DFT results

| Compound | Symmetry | Case | Theory | Result |
|---|---|---|---|---|
| VSTe | #24 | - | SCAN+rVV10 | near-Fermi-level density of states (DOS, window half-width ≈ 0.2 eV) 0.505 states/eV per atom; electron spin polarization in an energy window around E$_{F}$ 99.98 %; max. atomic spin moment m$_{s}$ 1.556 Bohr magnetons |
| Cd5SSe3Te | R3m | - | DFT (r2SCAN) | near-Fermi-level density of states (DOS, window half-width ≈ 0.2 eV) 0.115 states/eV per atom |
| Pt$_{4}$Cu$_{3}$Al | #139 | (001) plane strained biaxially by +1% | DFT (PBEsol) | near-Fermi-level density of states (DOS, window half-width ≈ 0.2 eV) 0.373 states/eV per atom; total energy per atom referenced to zero strain 0.808 meV/atom; direction-averaged in-plane stress σ$_{ip}$ (positive for tension) 0.871 GPa |
| ordered NbW$_{0.5}$Mo$_{0.5}$ | #225 | - | DFT-LDA | near-Fermi-level density of states (DOS, window half-width ≈ 0.2 eV) 0.558 states/eV per atom; mean Fermi velocity ⟨v$_{F}$⟩ 8.528 10⁵ m/s |
| PdCu$_{2}$Te$_{6}$ | #162 | (0001) plane strained biaxially by +1.5% | DFT (r2SCAN) | near-Fermi-level density of states (DOS, window half-width ≈ 0.2 eV) 0.503 states/eV per atom; total energy per atom referenced to zero strain 3.431 meV/atom; direction-averaged in-plane stress σ$_{ip}$ (positive for tension) 1.621 GPa |
| TlKIn$_{2}$O$_{2}$ | #8 | at p = 2 GPa | hybrid DFT (HSE06) | near-Fermi-level density of states (DOS, window half-width ≈ 0.2 eV) 0.051 states/eV per atom |
| ZrNbGe$_{2}$ | #187 | at p = 5 GPa | hybrid DFT (HSE06) | near-Fermi-level density of states (DOS, window half-width ≈ 0.2 eV) 0.391 states/eV per atom; mean Fermi velocity ⟨v$_{F}$⟩ 6.775 10⁵ m/s |
| BaIrRhP2 | I-4m2 | - | hybrid DFT (HSE06) | near-Fermi-level density of states (DOS, window half-width ≈ 0.2 eV) 0.370 states/eV per atom |